Computed values

Task: estimate the DFT-PBEsol result for the Cu impurity on the (0001) surface of Ru (space group P63/mmc, hexagonal) (Cu terrace adatom in the fcc position, close-packed type A step with a fourfold microfacet, unreconstructed (01-19) vicinal slab, step types alternating between A and B, terraces of mean width 10.5 Å, 8.1 Å of step length per Cu atom) (remark: not checked against measurements; on a coarse k-mesh).
Answer: energy above its best site as an adatom on the terrace 0.02 eV

Q: What does DFT-PBEsol give for the In impurity on the (111) surface of Cu (space group Fm-3m, cubic) (unreconstructed vicinal (332) surface, close-packed B-type steps (triangular microfacet), terrace width 11.7 Å, In adatom in an fcc hollow site on the terrace, one per 7.6 Å of step length) (remark: not checked against measurements; on a coarse k-mesh)?
A: The energy above its best site as an adatom on the terrace is 0.00 eV.